DFT results

Within optPBE-vdW, SrCu3O4 (P4/mmm) is found to have a density of states within about 0.4 eV of the Fermi level of 0.308 states/eV per atom, a spin polarisation near the Fermi level of 21.03 % and a largest spin moment on one atom of 0.417 μB.

Within rMS-RPBEl, a (010)-oriented surface of TlCdSb (Pnma) (film 4.9 angstroms in thickness) is found to have a calculated band gap of 0.4 eV.